Computed values

According to PBEsol, monoclinic (P21/c) ZrO2 with Ho on 6.25% of the cation sites and compensating vacancies on 1.56% of the O sites (stress-free, one quasi-random Zr30Ho2O63 cell) (remark: not checked against measurements) has a smallest of the three pseudocubic lattice parameters of 5.162 angstrom, a middle pseudocubic lattice parameter of 5.215 angstrom and a longest cell edge in the pseudocubic setting of 5.320 angstrom. At the LDA level, monoclinic (P21/c) HfO2 with Y on 3.12% of the cation sites and P on 3.12% of the cation sites (stress-free, one quasi-random Hf30YPO64 cell) (remark: not checked against measurements) shows a smallest of the three pseudocubic lattice parameters of 5.066 angstrom, a middle pseudocubic lattice parameter of 5.133 angstrom and a longest cell edge in the pseudocubic setting of 5.268 angstrom. At the PBEsol level, La-substituted Pbca HfO₂ (antipolar orthorhombic), La/(all cations) = 6.25%, compensating O vacancy site fraction = 1.56% (clamped to the polar phase's (001) plane at +2% biaxial strain, in its own lowest orientation, one quasi-random Hf30La2O63 cell) (remark: not checked against measurements) shows a smallest of the three pseudocubic lattice parameters of 4.948 angstrom, a middle pseudocubic lattice parameter of 5.145 angstrom and a longest cell edge in the pseudocubic setting of 5.364 angstrom. According to r2SCAN+rVV10, tetragonal (P42/nmc) Hf₀.₂₅Zr₀.₇₅O₂ doped with 3.12 at.% Si (cation basis) (stress-free, one quasi-random Zr24Hf7SiO64 cell) (remark: not checked against measurements) has a smallest of the three pseudocubic lattice parameters of 5.066 angstrom, a middle pseudocubic lattice parameter of 5.066 angstrom and a longest cell edge in the pseudocubic setting of 5.190 angstrom. At the r2SCAN+rVV10 level, tetragonal (P42/nmc) Hf₀.₅Zr₀.₅O₂ co-doped with 3.12 at.% Ba and 6.25 at.% Ta (cation basis) (stress-free, one quasi-random Zr15Hf14Ta2BaO64 cell) (remark: not checked against measurements; the tetragonal cell is distorted, and is tetragonal only on average) shows a smallest of the three pseudocubic lattice parameters of 5.095 angstrom, a middle pseudocubic lattice parameter of 5.097 angstrom and a longest cell edge in the pseudocubic setting of 5.264 angstrom. At the PBEsol level, tetragonal (P42/nmc) ZrO2 with Sc on 12.5% of the cation sites and compensating vacancies on 3.12% of the O sites (clamped to the polar phase's (111) plane at 0% biaxial strain, in its own lowest orientation, one quasi-random Zr28Sc4O62 cell) (remark: not checked against measurements) shows a smallest of the three pseudocubic lattice parameters of 5.065 angstrom, a middle pseudocubic lattice parameter of 5.068 angstrom and a longest cell edge in the pseudocubic setting of 5.148 angstrom. At the r2SCAN level, non-polar orthorhombic (Pbcn) Hf0.5Zr0.5O2 with Se on 3.12% of the anion sites (stress-free, one quasi-random Hf16Zr16O62Se2 cell) (remark: not checked against measurements) shows a smallest of the three pseudocubic lattice parameters of 5.003 angstrom, a middle pseudocubic lattice parameter of 5.255 angstrom and a longest cell edge in the pseudocubic setting of 5.754 angstrom. At the HSE06 level, Mg-doped, O-deficient tetragonal Hf₀.₂₅Zr₀.₇₅O₂ (P42/nmc) with Mg on 6.25% of cation sites and compensating vacancies on 3.12% of O sites (stress-free, one quasi-random Zr23Hf7Mg2O62 cell) (remark: not checked against measurements; the tetragonal cell is distorted, and is tetragonal only on average) shows a smallest of the three pseudocubic lattice parameters of 5.083 angstrom, a middle pseudocubic lattice parameter of 5.085 angstrom and a longest cell edge in the pseudocubic setting of 5.163 angstrom. At the PBEsol level, tetragonal (P42/nmc) ZrO₂ co-doped with 3.12 at.% Ba and 3.12 at.% W (cation basis) (stress-free, one quasi-random Zr30BaWO64 cell) (remark: not checked against measurements) shows a smallest of the three pseudocubic lattice parameters of 5.094 angstrom, a middle pseudocubic lattice parameter of 5.104 angstrom and a longest cell edge in the pseudocubic setting of 5.234 angstrom. At the PBEsol level, antipolar orthorhombic (Pbca) Hf0.5Zr0.5O2 with Lu on 6.25% of the cation sites and compensating vacancies on 1.56% of the O sites (clamped to the polar phase's (111) plane at 0% biaxial strain, in its own lowest orientation, one quasi-random Hf15Zr15Lu2O63 cell) (remark: not checked against measurements) shows a smallest of the three pseudocubic lattice parameters of 5.022 angstrom, a middle pseudocubic lattice parameter of 5.086 angstrom and a longest cell edge in the pseudocubic setting of 5.239 angstrom. At the r2SCAN+rVV10 level, antipolar orthorhombic Hf₀.₅Zr₀.₅O₂ (space group Pbca) in which yttrium substitutes for 12.5% of the cations and fluorine for 6.25% of the anions (stress-free, one quasi-random Hf14Zr14Y4O60F4 cell) (remark: not checked against measurements) shows a smallest of the three pseudocubic lattice parameters of 5.056 angstrom, a middle pseudocubic lattice parameter of 5.120 angstrom and a longest cell edge in the pseudocubic setting of 5.267 angstrom. At the PBEsol level, Y-substituted Pbca HfO₂ (antipolar orthorhombic), Y/(all cations) = 6.25%, compensating O vacancy site fraction = 1.56% (clamped to the polar phase's (111) plane at -1% biaxial strain, in its own lowest orientation, one quasi-random Hf30Y2O63 cell) (remark: not checked against measurements) shows a smallest of the three pseudocubic lattice parameters of 5.015 angstrom, a middle pseudocubic lattice parameter of 5.051 angstrom and a longest cell edge in the pseudocubic setting of 5.204 angstrom. According to r2SCAN+rVV10, antipolar orthorhombic ZrO₂ (space group Pbca) in which yttrium substitutes for 6.25% of the cations and chlorine for 3.12% of the anions (stress-free, one quasi-random Zr30Y2O62Cl2 cell) (remark: not checked against measurements) has a smallest of the three pseudocubic lattice parameters of 5.084 angstrom, a middle pseudocubic lattice parameter of 5.126 angstrom and a longest cell edge in the pseudocubic setting of 5.304 angstrom. At the LDA level, Tb-substituted Pbca Hf₀.₅Zr₀.₅O₂ (antipolar orthorhombic), Tb/(all cations) = 18.8%, compensating O vacancy site fraction = 4.69% (stress-free, one quasi-random Hf13Zr13Tb6O61 cell) (remark: not checked against measurements; the antipolar phase is strongly distorted; a more distorted form of the stress-free antipolar phase is lower) shows a smallest of the three pseudocubic lattice parameters of 5.069 angstrom, a middle pseudocubic lattice parameter of 5.091 angstrom and a longest cell edge in the pseudocubic setting of 5.175 angstrom. According to PBEsol, ZrO₂ with the monoclinic P21/c structure and dual cation substitution by Mg (6.25%) and Mo (6.25%) (stress-free, one quasi-random Zr28Mg2Mo2O64 cell) (remark: not checked against measurements) has a smallest of the three pseudocubic lattice parameters of 5.107 angstrom, a middle pseudocubic lattice parameter of 5.187 angstrom and a longest cell edge in the pseudocubic setting of 5.278 angstrom. At the LDA level, ZrO₂ in the monoclinic P21/c phase, Y substituting on 6.25% of cation sites and H on 3.12% of anion sites (stress-free, one quasi-random Zr30Y2O62H2 cell) (remark: not checked against measurements) shows a smallest of the three pseudocubic lattice parameters of 5.109 angstrom, a middle pseudocubic lattice parameter of 5.177 angstrom and a longest cell edge in the pseudocubic setting of 5.265 angstrom.